Simulation summary

Calculations on F_O in low-density a-InGaZnO₄ (5.53 g/cm³) (O site with Ga–O = 1.81 Å, Zn–O = 1.92 Å and In–O = 2.13 Å before defect formation) with HSE06 (remark: a learned potential made the glass; not checked against measurements; one site in one model) yield a (+/-) CTL below the CBM of -0.30 eV.